| Formula | Space group | System | Method | Computed smallest direct gap [eV] |
|---|---|---|---|---|
| triclinic silver palladium tin fluoride Ag$_2$PdSnF$_8$ | P$\bar{1}$ | - | vdW-DF-cx | 0.898 |
| monoclinic TlHClBr | Cm | - | DFT-HSE06 | 4.735 |
| monoclinic Sn$_2$InSbTe$_5$ | P2$_1$ | sheet, 2-layer | optPBE-vdW | 0.825 |
| KLi2AsBr6 | R-3 | (10-10) surface, 7.7 Å film | DFT-HSE06 | 2.300 |
| trigonal potassium lithium palladium chloride KLiPdCl$_6$ | P312 | (11$\bar{2}$0) surface plane, 6.3 Å thick | DFT-HSE06 | 3.279 |
| cubic K$_2$Po (potassium polonide) | Fm$\bar{3}$m | (111) surface plane, 9.6 Å thick | HSE12 | 2.592 |
| Mg2PbS3 | P-3m1 | (11-20) surface, 9.5 Å film | DFT-HSE06 | 1.508 |
| monoclinic cesium magnesium thallium telluride CsMgTlTe$_2$ | C2/m | (010) surface plane, 7.0 Å thick | DFT-r2SCAN | 2.062 |